Simulation summary

Zr2CuAl3 (space group R-3m, #166)
functional: r²SCAN
volume: 16.9 Å³ per atom

C8H14N6S2Zn (space group P-1, #2)
functional: r²SCAN+rVV10
volume: 10.0 Å³ per atom